Q: What does TASK give for GaAl2PSb2 (P1)?
A: The calculated widest DOS gap near the Fermi level EF is 0.932 eV and the calculated energy separation between the highest filled and lowest empty states is 0.932 eV.